DFT results

1. O dangling bond with one Si back-bond near the SiO₂/Si₀.₅Ge₀.₅(001) interface, with the Si₀.₅Ge₀.₅ strained to Si, 5.3 Å into the amorphous SiO2 from interface 1, total charge 0, reaction: O-H + H′2 → O-H′ + HH′: r²SCAN+rVV10 (remark: one path at one site in one model; the products have a lower arrangement; the same calculation in HSE06 missed its lab check) reverse barrier 2.80 eV